Simulation summary

## hexagonal Mo₂P₃ (space group #187), neutral Mo vacancy, 35-atom cell, P-rich growth conditions
SevenNet-0 (machine-learned potential) results
E_f: 0.10 eV

## rhombohedral SnGe₄Si₉ (space group #160), neutral Ge vacancy (next to 1 Si and 3 Sn), 42-atom supercell
HSE06 hybrid DFT results
DOS near EF (about ±0.4 eV): 0.106 states/eV per atom

## (001) orthorhombic CaCoGa₄ surface (space group #51), t_film = 20.3 Å
SG4 results
WF: 3.08 eV

## (101) tetragonal Fe₂Pt₂Ni₃ surface (space group #139), t_film = 7.8 Å
BEEF-vdW results
remark: doubtful: it includes the strain energy of another functional's geometry
surface energy σ: 2.07 J m-2